Simulation summary

A C_N center in GeHf2N in No. 194 (1/8 substitution) was studied in r2SCAN, where its cell parameter a equals 3.242 Å, its lattice parameter c equals 13.40 Å, its average distance from the dopant site to its 6 nearest neighbors equals 2.255 Å and its volumetric strain based on volume per atom equals 0.489 %.
Within r2SCAN, Hf4CN in I41md is found to have a DOS near EF (about ±0.4 eV) of 0.429 states/eV per atom.
An As_S center (5-fold site) in AuLaS2 in No. 57 (1/16 substitution) was studied in PBEsol (remark: doubtful), where its total spin moment ms of the cell equals 0.286 μB and its maximum site-projected spin moment equals 0.060 μB.
Within HSE06, CaGa2Ni in No. 63 is found to have a DOS near EF (about ±0.2 eV) of 0.361 states/eV per atom.
Within r2SCAN, ZrVNi in Amm2 is found to have a cell parameter a of 8.341 Å, a unit-cell parameter b of 5.050 Å and a lattice parameter c of 8.627 Å.
Within MACE-MPA-0 (machine-learned potential), K3ScTa2O9 in P-3m1 is found to have a single-crystal elastic constant C44 of 78.76 GPa and a polycrystalline Poisson's ratio ν (Hill average) of 0.266.
Mg4SbSn in No. 123 was studied in PBEsol, where its volume per atom equals 26.0 Å³ per atom.
PtRu5 in No. 189 was studied in HSE06, where its DOS near EF (about ±0.4 eV) equals 0.698 states/eV per atom.